We ran DFT-r2SCAN on monoclinic ThAsO<sub>4</sub>Br (space group #12) and found that its quadrupole coupling size (As) is 45.6 MHz, its highest NQR line (As) is 23.5 MHz, its field gradient Vzz (Br) is 10.0 ×10²¹ V/m², its field gradient's asymmetry (Br) is 0.54, its quadrupole coupling size (Br) is 74.7 MHz and its highest NQR line (Br) is 39.1 MHz.
When CsKSiTe2S (space group P-1) is calculated with r2SCAN+rVV10, the quadrupole coupling size (S) is 22.2 MHz and the highest NQR line (S) is 11.6 MHz.
We ran r2SCAN+rVV10 on rhombohedral CdBaSbI (space group #166) and found that its quadrupole coupling size (I) is 15.3 MHz and its highest NQR line (I) is 4.58 MHz.
When orthorhombic AlMnMg<sub>14</sub> (space group #38) is calculated with DFT-r2SCAN, the quadrupole coupling size (Al) is 1.30 MHz and the highest NQR line (Al) is 0.381 MHz.
When tetragonal Cu<sub>8</sub>Ni<sub>4</sub>Ca (space group #139) is calculated with DFT-r2SCAN, the quadrupole coupling size (Ni) is 6.04 MHz and the highest NQR line (Ni) is 3.18 MHz.
We ran DFT-r2SCAN on tetragonal Sn<sub>4</sub>Ir<sub>3</sub>NiBa<sub>2</sub> (space group #115) and found that its quadrupole coupling size (Ni) is 7.19 MHz and its highest NQR line (Ni) is 3.59 MHz.
We ran DFT-r2SCAN on SrMnZr2N4 (space group Cmcm) and found that its quadrupole coupling size (Mn) is 18.8 MHz, its highest NQR line (Mn) is 5.01 MHz, its field gradient Vzz (Zr) is 2.80 ×10²¹ V/m², its field gradient's asymmetry (Zr) is 0.37, its quadrupole coupling size (Zr) is 11.9 MHz and its highest NQR line (Zr) is 3.48 MHz.
We ran r2SCAN+U on rhombohedral CuAg<sub>2</sub>BrCl<sub>3</sub> (space group #166) and found that its quadrupole coupling size (Br) is 144 MHz, its highest NQR line (Br) is 72.1 MHz, its field gradient Vzz (Cl) is 8.77 ×10²¹ V/m², its field gradient's asymmetry (Cl) is 0.16, its quadrupole coupling size (Cl) is 17.3 MHz and its highest NQR line (Cl) is 8.70 MHz.